First-principles data

Compound	Case	Theory	Remark	ΔE_uptake of the ligand [eV]
(111) CdF₂ surface	reaction Cd(CH3)* + F* + CH4(g) → Cd(CH3)2* + HF(g) at a top Cd atom (originally bonded to 7 F), A = 1.50 nm² per surface cell	RPBE//r2SCAN+rVV10	not checked against measurements; a state may be metastable	2.72
rutile SnO₂(110) fluorinated to a coverage of 9.3 F atoms/nm²	reaction Sn(CH3)* + F* + Al(CH3)3(g) → Sn(CH3)2* + AlF(CH3)2(g) at a top Sn atom (originally bonded to 5 O and 1 F), A = 1.29 nm² per surface cell	ωB97M-V//r2SCAN+rVV10	not checked against measurements; a state may be metastable; sensitive to the slab's thickness	1.33